{"compound": "VBr2", "space_group": "No. 166", "method": "r2SCAN+U+rVV10", "mean Bader charge (V) [e]": 1.34, "mean Bader charge (Br) [e]": -0.67}
{"compound": "Ca4In2Sn5", "space_group": "P2/m", "method": "DFT (r2SCAN)", "mean Bader charge (Ca) [e]": 1.31, "mean Bader charge (In) [e]": -0.65, "mean Bader charge (Sn) [e]": -0.79}
{"compound": "In2CuLa", "space_group": "No. 139", "method": "DFT (r2SCAN)", "mean Bader charge (La) [e]": 1.28, "mean Bader charge (Cu) [e]": -0.58, "mean Bader charge (In) [e]": -0.35}
{"compound": "C16H10O4", "space_group": "P-1", "method": "r2SCAN+rVV10", "mean Bader charge (C) [e]": 0.24, "mean Bader charge (H) [e]": 0.07, "mean Bader charge (O) [e]": -1.13}
{"compound": "Ni7Fe2", "space_group": "No. 162", "method": "DFT (r2SCAN)", "mean Bader charge (Fe) [e]": 0.37, "mean Bader charge (Ni) [e]": -0.10}
{"compound": "LaAsSe", "space_group": "No. 139", "method": "r2SCAN+rVV10", "mean Bader charge (La) [e]": 1.75, "mean Bader charge (As) [e]": -0.55, "mean Bader charge (Se) [e]": -1.20}
{"compound": "CeAs", "space_group": "No. 225", "method": "r2SCAN+rVV10", "mean Bader charge (Ce) [e]": 1.64, "mean Bader charge (As) [e]": -1.64}
{"compound": "AgPd6Sc", "space_group": "No. 123", "method": "DFT (r2SCAN)", "mean Bader charge (Sc) [e]": 1.68, "mean Bader charge (Pd) [e]": -0.31, "mean Bader charge (Ag) [e]": 0.16}
{"compound": "SrRhAs2", "space_group": "Imm2", "method": "DFT (r2SCAN)", "mean Bader charge (Sr) [e]": 1.40, "mean Bader charge (Rh) [e]": -0.30, "mean Bader charge (As) [e]": -0.55}
{"compound": "Li7RbSi2O8", "space_group": "No. 12", "method": "DFT (r2SCAN)", "mean Bader charge (Rb) [e]": 0.84, "mean Bader charge (Li) [e]": 0.89, "mean Bader charge (Si) [e]": 3.29, "mean Bader charge (O) [e]": -1.71}
{"compound": "Cr4CdCuSe8", "space_group": "No. 216", "method": "DFT (r2SCAN)", "mean Bader charge (Cu) [e]": 0.51, "mean Bader charge (Cd) [e]": 0.80, "mean Bader charge (Cr) [e]": 1.26, "mean Bader charge (Se) [e]": -0.79}
{"compound": "In3RhLa6", "space_group": "No. 58", "method": "DFT (r2SCAN)", "mean Bader charge (La) [e]": 1.09, "mean Bader charge (Rh) [e]": -1.93, "mean Bader charge (In) [e]": -1.54}
{"compound": "Sr3CaSn16", "space_group": "Imm2", "method": "DFT (r2SCAN)", "mean Bader charge (Sr) [e]": 1.34, "mean Bader charge (Ca) [e]": 1.36, "mean Bader charge (Sn) [e]": -0.34}
{"compound": "CH3I", "space_group": "No. 62", "method": "r2SCAN+rVV10", "mean Bader charge (C) [e]": -0.24, "mean Bader charge (H) [e]": 0.08, "mean Bader charge (I) [e]": 0.01}
{"compound": "Ca4GeI4", "space_group": "C2/m", "method": "r2SCAN+rVV10", "mean Bader charge (Ca) [e]": 1.43, "mean Bader charge (Ge) [e]": -2.42, "mean Bader charge (I) [e]": -0.83}
{"compound": "Ga2In5", "space_group": "No. 2", "method": "DFT (r2SCAN)", "mean Bader charge (In) [e]": 0.11, "mean Bader charge (Ga) [e]": -0.27}
{"compound": "Y6Bi5Sb", "space_group": "C2/m", "method": "r2SCAN+rVV10", "mean Bader charge (Y) [e]": 1.71, "mean Bader charge (Bi) [e]": -1.70, "mean Bader charge (Sb) [e]": -1.79}
{"compound": "MnCr5Nb6", "space_group": "No. 71", "method": "DFT (r2SCAN)", "mean Bader charge (Nb) [e]": 0.41, "mean Bader charge (Cr) [e]": -0.33, "mean Bader charge (Mn) [e]": -0.77}
{"compound": "USr2Rb3Te6", "space_group": "No. 12", "method": "r2SCAN+rVV10", "mean Bader charge (Rb) [e]": 0.78, "mean Bader charge (Sr) [e]": 1.48, "mean Bader charge (U) [e]": 1.82, "mean Bader charge (Te) [e]": -1.19}
{"compound": "PdSrAs", "space_group": "No. 194", "method": "DFT (r2SCAN)", "mean Bader charge (Sr) [e]": 1.44, "mean Bader charge (Pd) [e]": -0.60, "mean Bader charge (As) [e]": -0.84}
{"compound": "Sn2Ca5N6", "space_group": "No. 12", "method": "DFT (r2SCAN)", "mean Bader charge (Ca) [e]": 1.48, "mean Bader charge (Sn) [e]": 1.68, "mean Bader charge (N) [e]": -1.79}
{"compound": "Al8Co4Y", "space_group": "No. 139", "method": "DFT (r2SCAN)", "mean Bader charge (Y) [e]": 1.54, "mean Bader charge (Co) [e]": -2.34, "mean Bader charge (Al) [e]": 0.97}
{"compound": "NiSr2SbO6", "space_group": "No. 12", "method": "r2SCAN+U", "mean Bader charge (Sr) [e]": 1.63, "mean Bader charge (Ni) [e]": 1.51, "mean Bader charge (Sb) [e]": 3.04, "mean Bader charge (O) [e]": -1.30}
{"compound": "GaYLa", "space_group": "No. 62", "method": "DFT (r2SCAN)", "mean Bader charge (La) [e]": 1.02, "mean Bader charge (Y) [e]": 1.27, "mean Bader charge (Ga) [e]": -2.29}